First-principles data

Mg2PbF6 (No. 162)
functional: r2SCAN meta-GGA
formation energy from the elements: -3.43 eV/atom

AgGe (No. 191)
functional: r2SCAN meta-GGA
formation energy from the elements: 0.45 eV/atom

Fe3In2 (No. 166)
functional: r2SCAN meta-GGA
remark: doubtful: it includes the strain energy of another functional's geometry
formation energy from the elements: 0.14 eV/atom

RbMnBiCl6 (No. 149)
functional: PET-OMat-S (machine-learned potential)
formation energy from the elements: -1.47 eV/atom

HfCuF6 (No. 147)
functional: DFT (PBEsol)
formation energy from the elements: -2.80 eV/atom

OsNi4 (Immm)
functional: PET-OMat-S (machine-learned potential)
formation energy from the elements: 0.07 eV/atom

yavapaiite-type SrGeP2O8 (No. 12)
functional: DFT (PBEsol)
formation energy from the elements: -2.45 eV/atom

Ti5Mo4Ni (No. 123)
functional: MS1
remark: doubtful: it includes the strain energy of another functional's geometry
formation energy from the elements: -0.12 eV/atom

Al5P3As2 (C2)
functional: r2SCAN meta-GGA
formation energy from the elements: -0.70 eV/atom

Hf3TiC3N (No. 38)
functional: RPA@r2SCAN
formation energy from the elements: -1.24 eV/atom

GaAsO3 (No. 160)
functional: DFT-LDA
formation energy from the elements: -1.73 eV/atom

RbLiPtF6 (No. 163)
functional: SCAN+rVV10
remark: doubtful: it includes the strain energy of another functional's geometry
formation energy from the elements: -2.39 eV/atom